DFT results

Task: estimate the PBE result for Ga₃PAs₂ (P3m1) (at 6 GPa).
Answer: unit-cell edge length a 3.890 Å, lattice parameter c 19.28 Å, mass density 5.126 g/cm^3, nearest-neighbor distance averaged over all atoms 2.379 Å, min. P–1NN distance 2.338 Å and maximum first-shell bond length around phosphorus 2.367 Å

Task: estimate the PBE result for In2GaAl3P2N4 (P1) (+2.4% biaxial strain in the (001) plane).
Answer: unit-cell edge length a 5.799 Å, b-axis length 6.179 Å, lattice parameter c 6.050 Å, mass density 4.407 g/cm^3, nearest-neighbor distance averaged over all atoms 2.067 Å and min. Ga–1NN distance 1.976 Å

Task: estimate the PBE result for CsCl-type CoSi (Pm3̄m) (+3.6% biaxial strain in the (111) plane).
Answer: unit-cell edge length a 2.824 Å, mass density 6.434 g/cm^3, nearest-neighbor distance averaged over all atoms 2.338 Å, min. Si–1NN distance 2.338 Å, maximum first-shell bond length around silicon 2.481 Å and lattice strain Δd/d_0 of the (111) planes -3.054 %
Experimentally, unstrained CoSi (P213) has a density of 6.57 g/cm³.

Q: What does PBE give for Sn₃Si₃C₄Ge₂ (P3m1) (at 10 GPa)?
A: The unit-cell edge length a is 3.253 Å, the lattice parameter c is 20.04 Å, the mass density is 5.732 g/cm^3, the nearest-neighbor distance averaged over all atoms is 2.101 Å, the min. Sn–1NN distance is 2.073 Å and the maximum first-shell bond length around tin is 3.253 Å.

Q: What does PBE give for Ti₈C₅ (R3̄m) (+1.5% uniaxial strain along [0001])?
A: The unit-cell edge length a is 6.119 Å, the lattice parameter c is 15.10 Å, the mass density is 4.508 g/cm^3, the nearest-neighbor distance averaged over all atoms is 2.119 Å, the min. Ti–1NN distance is 2.108 Å and the maximum first-shell bond length around titanium is 2.172 Å.
As measured, unstrained Ti8C5 (trigonal ordered, R-3m) has a = 6.115, c = 14.9 Å.

Task: estimate the PBEsol result for PbCdMnFe (P4mm) (at 4.5 GPa).
Answer: unit-cell edge length a 3.346 Å, lattice parameter c 5.912 Å, mass density 10.80 g/cm^3, nearest-neighbor distance averaged over all atoms 2.769 Å, min. Pb–1NN distance 2.782 Å and maximum first-shell bond length around lead 3.346 Å

Q: What does PBE give for CuAlSSe (R3m)?
A: The unit-cell edge length a is 3.882 Å, the lattice parameter c is 19.27 Å, the mass density is 3.992 g/cm^3, the nearest-neighbor distance averaged over all atoms is 2.286 Å, the min. Se–1NN distance is 2.494 Å and the maximum first-shell bond length around selenium is 2.494 Å.

Q: What does PBEsol give for W₅Nb₂ (C2/m) (-0.5% biaxial strain in the (010) plane)?
A: The unit-cell edge length a is 9.498 Å, the b-axis length is 4.523 Å, the lattice parameter c is 5.254 Å, the mass density is 16.34 g/cm^3, the nearest-neighbor distance averaged over all atoms is 2.733 Å and the min. Nb–1NN distance is 2.743 Å.

Task: estimate the PBE result for Lu3Mn2Si3 (Cmcm).
Answer: unit-cell edge length a 4.080 Å, b-axis length 10.50 Å and lattice parameter c 13.48 Å

Task: estimate the PBE result for In₄SrBaAs₄ (P3̄m1).
Answer: unit-cell edge length a 4.347 Å, lattice parameter c 18.58 Å, mass density 5.375 g/cm^3 and nearest-neighbor distance averaged over all atoms 2.861 Å

Q: What does PBEsol give for V₂Se₅ (I4/mmm) (at 1.5 GPa)?
A: The unit-cell edge length a is 6.367 Å, the lattice parameter c is 11.18 Å, the mass density is 3.639 g/cm^3, the nearest-neighbor distance averaged over all atoms is 2.281 Å, the min. Se–1NN distance is 2.226 Å and the maximum first-shell bond length around selenium is 2.322 Å.

Q: What does PBE give for Co₂Cr₁₅Tm₂ (R3̄m)?
A: The unit-cell edge length a is 8.444 Å and the lattice parameter c is 12.25 Å.